Simulation summary

With DFT (PBEsol), we obtain for rhombohedral AlB3N4 (space group R3m) a calculated energy band gap of 2.71 eV. With r2SCAN-L, we obtain for hexagonal Al2Ga6Hf (space group P6/mmm) a calculated energy band gap of 0.00 eV. Calculations on orthorhombic ordered Mg0.4Zn0.6S0.4Se0.6 (space group Imm2) with DD-r2SCANH+SOC yield a calculated energy band gap of 3.55 eV. With r2SCAN0, we obtain for post-perovskite CaO3Pt a calculated energy band gap of 4.03 eV. Calculations on tetragonal Mg4NSc2 (space group I4/mmm) with HSE03 yield a calculated energy band gap of 0.00 eV. With HSE06 hybrid DFT, we obtain for MnFeCo3Ni2Pd (space group C2/c) a calculated energy band gap of 0.00 eV. With GW (G0W0 from HSE06), we obtain for In2Al3PAs4 (space group Imm2) a calculated energy band gap of 1.94 eV. Calculations on triclinic Cu13Pd2 (space group P-1) (-1.5% biaxial strain parallel to (001)) with HISS yield a calculated energy band gap of 0.00 eV.